| Formula | Case | Method | Remark | Result |
|---|---|---|---|---|
| hfac ligand transfer from SiHOC(CF<sub>3</sub>)(CHC(CF<sub>3</sub>)(O))* to the Ru(0001) surface to give SiH* | hfac: hexafluoroacetylacetonate | harmonic transition-state theory on rev-vdW-DF2 | this method missed its lab check on barriers | log₁₀ of the forward rate constant k<sub>f</sub> (s⁻¹) at 200 °C 9.4; log₁₀ of the forward rate constant k<sub>f</sub> (s⁻¹) at 300 °C 10.0; log₁₀ of the forward rate constant k<sub>f</sub> (s⁻¹) at 400 °C 10.4; base-10 logarithm of the per-site reverse rate constant in s⁻¹ at 300 °C and unit coverages 8.7 |
| C<sub>2</sub>H<sub>2</sub>* → CHC* + H* on the Si-terminated NiSi<sub>2</sub>(111) surface | - | harmonic transition-state theory on RPBE//rev-vdW-DF2 | - | log₁₀ of the forward rate constant k<sub>f</sub> (s⁻¹) at 200 °C -0.8; log₁₀ of the forward rate constant k<sub>f</sub> (s⁻¹) at 300 °C 1.7; log₁₀ of the forward rate constant k<sub>f</sub> (s⁻¹) at 400 °C 3.5; base-10 logarithm of the per-site reverse rate constant in s⁻¹ at 300 °C and unit coverages 7.2; log10 of the reaction probability per incident gas molecule at 300 °C -4.9 |
| *C<sub>2</sub>H<sub>4</sub> → *CH<sub>2</sub>CH + *H on CH<sub>3</sub>C*-precovered Rh(111), 6.0 CH<sub>3</sub>C* nm⁻² | A = 1.01 nm² | harmonic transition-state theory on rev-vdW-DF2 | this method missed its lab check on clean surfaces' barriers | log₁₀ of the forward rate constant k<sub>f</sub> (s⁻¹) at 200 °C 7.7; log₁₀ of the forward rate constant k<sub>f</sub> (s⁻¹) at 300 °C 8.5; log₁₀ of the forward rate constant k<sub>f</sub> (s⁻¹) at 400 °C 9.1; base-10 logarithm of the per-site reverse rate constant in s⁻¹ at 300 °C and unit coverages 6.9 |
| the reaction H2* → 2 H* on Mo(110) precovered with 8.9 Cl per nm² | 1.12 nm² cell | harmonic transition-state theory on rev-vdW-DF2 | this method missed its lab check on clean surfaces' barriers | log₁₀ of the forward rate constant k<sub>f</sub> (s⁻¹) at 200 °C 3.5; log₁₀ of the forward rate constant k<sub>f</sub> (s⁻¹) at 300 °C 4.4; log₁₀ of the forward rate constant k<sub>f</sub> (s⁻¹) at 400 °C 5.1; log10 of the reactive sticking coefficient at 300 °C, neglecting site blocking by the layer -6.7 |
| scission of CH<sub>2</sub>CHCH<sub>2</sub>* into CH<sub>2</sub>CHCH* and H* on the (011) face of PtSi terminated by Si (axes b < a < c) | - | harmonic transition-state theory on RPBE//rev-vdW-DF2 | - | log₁₀ of the forward rate constant k<sub>f</sub> (s⁻¹) at 200 °C 3.6; log₁₀ of the forward rate constant k<sub>f</sub> (s⁻¹) at 300 °C 5.3; log₁₀ of the forward rate constant k<sub>f</sub> (s⁻¹) at 400 °C 6.5; base-10 logarithm of the per-site reverse rate constant in s⁻¹ at 300 °C and unit coverages -0.6 |
| the reaction CH3NH2* → CH2NH2* + H* on Co/Si-terminated CoSi2(110) | - | harmonic transition-state theory on RPBE//rev-vdW-DF2 | - | log₁₀ of the forward rate constant k<sub>f</sub> (s⁻¹) at 200 °C -1.2; log₁₀ of the forward rate constant k<sub>f</sub> (s⁻¹) at 300 °C 1.1; log₁₀ of the forward rate constant k<sub>f</sub> (s⁻¹) at 400 °C 2.7; base-10 logarithm of the per-site reverse rate constant in s⁻¹ at 300 °C and unit coverages 4.4; log10 of the reaction probability per incident gas molecule at 300 °C -10.7 |
| the reaction Ti(NH3)Cl* → Ti(NH3)* + Cl* on N/Ti-terminated TiN(100) | - | harmonic transition-state theory on RPBE//rev-vdW-DF2 | - | log₁₀ of the forward rate constant k<sub>f</sub> (s⁻¹) at 200 °C 2.0; log₁₀ of the forward rate constant k<sub>f</sub> (s⁻¹) at 300 °C 4.1; log₁₀ of the forward rate constant k<sub>f</sub> (s⁻¹) at 400 °C 5.6 |
| bond scission in Mo(NH<sub>3</sub>)(CO)<sub>5</sub>* to give Mo(NH<sub>3</sub>)(CO)<sub>4</sub>* and CO* on a β-Mo<sub>2</sub>N(001) slab terminated by Mo and N atoms | - | harmonic transition-state theory on r2SCAN+rVV10//rev-vdW-DF2 | the same calculation in rev-vdW-DF2 missed its lab check on barriers; an earlier saddle may be higher; the saddle is mainly another motion than the bond's breaking | log₁₀ of the forward rate constant k<sub>f</sub> (s⁻¹) at 200 °C 7.0; log₁₀ of the forward rate constant k<sub>f</sub> (s⁻¹) at 300 °C 8.0; log₁₀ of the forward rate constant k<sub>f</sub> (s⁻¹) at 400 °C 8.8; base-10 logarithm of the per-site reverse rate constant in s⁻¹ at 300 °C and unit coverages -2.3 |